r2SCAN ΔSCF on r2SCAN+rVV10 geometries run on pristine (0001) facet of hexagonal-phase La₂O₃, Cl atom (in Cl4Si2; bonded to Si, and to La of the surface; one of 2 alike) of reacted Si2Cl6 (split into Cl4Si2 (on La and O) and 2 × Cl (on La)), adsorbed at an areal density of 0.83/nm² (remark: not checked against measurements; other products may be lower) finished: initial-state part of the Cl 2p3/2 shift (relative to Cl bonded to Si in gaseous Si2Cl6) = -1.12 eV